Calculated properties

compound; symmetry; system; functional; remark; result
CaGa₂Sb₂; R3̄m, no. 166; neutral vacant calcium site, 35-atom host supercell; r²SCAN; -; DOS within ~0.4 eV of E_F 0.148 states/eV per atom
Ti₅C₂N₃; C2/m, no. 12; -; LDA; -; DOS within ~0.4 eV of E_F 0.335 states/eV per atom
ordered TaSi₀.₅Ge₀.₅; Pmm2, no. 25; neutral vacant tantalum site (next to 4 Ge, 2 Si and 6 Ta), 32-atom host supercell; LDA; -; DOS within ~0.4 eV of E_F 0.522 states/eV per atom
B20 NiSi; P213; Al substituting for Ni, 12.5% Al; GGA-PBE; -; DOS within ~0.4 eV of E_F 0.449 states/eV per atom
CaLaCd2; Fm-3m; neutral La-on-Cd antisite, 32-atom cell; WC; -; DOS within ~0.4 eV of E_F 0.841 states/eV per atom
Fe₃Sn; Fm3̄m, no. 225; lead at the tin position, 1 in every 8 substituted; LAK; -; "DOS within ~0.4 eV of E_F 0.760 states/eV per atom; degree of spin polarisation around E_F -64.00 %; total spin moment per cell 66.53 μB; highest spin magnetic moment among all atomic sites 2.978 μB"
Y3HoN4; Pm-3m; -; AM05+U; doubtful: the run may have ended in a false, metastable or unconverged electronic or spin state; "DOS within ~0.4 eV of E_F 0.439 states/eV per atom; degree of spin polarisation around E_F -91.08 %; highest spin magnetic moment among all atomic sites 3.712 μB"
LaPt2Si2; P4/nmm; Pd substituting for Pt (4-fold site), 25% Pd; GGA-PBE; -; DOS within ~0.4 eV of E_F 0.484 states/eV per atom
RuPtPd4Bi6; R-3; -; AM05; -; "DOS within ~0.4 eV of E_F 0.559 states/eV per atom; mixing energy relative to PtPd₂Bi₃ and RuPd₂Bi₃ in the R3̄c structure -0.040 meV/atom"
ordered PtNi₃Ge₀.₅Si₁.₅; Pm, no. 6; arsenic at the silicon position (site 1 of 3), 1 in every 6 substituted; GGA-PBEsol; -; DOS within ~0.4 eV of E_F 0.346 states/eV per atom
SnSi₅C₃Ge₃; P1, no. 1; antimony at the germanium position (site 1 of 3), 1 in every 6 substituted; GGA-PBE; -; DOS within ~0.4 eV of E_F 0.170 states/eV per atom
W₂Nb₂C₃; I4/mmm, no. 139; neutral oxygen interstitial, 35-atom host supercell; r²SCAN; -; DOS within ~0.4 eV of E_F 0.413 states/eV per atom
RuCuAl₂; P4/mmm, no. 123; -; GGA-PBEsol; -; DOS within ~0.4 eV of E_F 0.301 states/eV per atom
ordered HfSSe₀.₅Te₀.₅; P3m1, no. 156; chlorine at the tellurium position, 1 in every 4 substituted; rev-vdW-DF2; -; DOS within ~0.4 eV of E_F 0.281 states/eV per atom
TaWMo₂P₄; Pmm2, no. 25; arsenic at the phosphorus position (next to 2 Mo and 4 W), (001) biaxial strain ε_∥ = -0.8% (ordered-cell indexing), 25% As; PW91; -; DOS within ~0.4 eV of E_F 0.382 states/eV per atom
ordered TiSi₀.₅Ge₀.₅; C2/m, no. 12; neutral antisite silicon on the titanium sublattice, 28-atom host supercell; GGA-PBEsol; -; DOS within ~0.4 eV of E_F 0.598 states/eV per atom